Calculated properties

clean Si(100)-p(2×2) buckled-dimer surface after addition of 6.8 HCl per nm², recoil ejection of SiCl3 from the surface, entire SiCl3 fragment knocked perpendicularly away from the surface, initially held by 1 Si–Si bond with its Si atom 1.03 Å lower than the highest atom, lateral cell area 1.18 nm², 0 K
functional: r2SCAN meta-GGA
length of its Si-Si bond to the surface (before the kick): 2.34 Å
mean Si-Cl bond length within the group (before the kick): 2.04 Å
total Bader charge of the group (before the kick): -0.30 e